Simulation summary

crystal & space group & method & lowest optical phonon at the zone centre (negative if imaginary) [cm⁻¹] \\
\hline
ZrTiSiGe & P21/m & PET-MAD-S 1.6 (machine-learned potential) & 119.2 \\
MgGeO$_3$ & C2/m & rigid-ion Morse (force field) & 84.31 \\
IrPd$_2$NiGe$_2$ & P2$_1$/m & GGA-PBE & 64.72 \\
TiTaGe$_2$ & Amm2 & LDA & 94.94 \\